Computed values

[DFT-r2SCAN] intermetallic Ti2MnCu [P4/mmm, no. 123]: absolute value of the nuclear quadrupole coupling constant of manganese = 9.34 MHz, highest NQR transition frequency for Mn = 2.80 MHz, V_zz(Cu) = 0.59 ×10²¹ V/m², asymmetry parameter of the electric field gradient at Cu = 0.00, absolute value of the nuclear quadrupole coupling constant of copper = 3.15 MHz, highest NQR transition frequency for Cu = 1.57 MHz
[DFT-r2SCAN] intermetallic TiIr2Pd [P4/mmm, no. 123]: absolute value of the nuclear quadrupole coupling constant of palladium = 23.3 MHz, highest NQR transition frequency for Pd = 6.99 MHz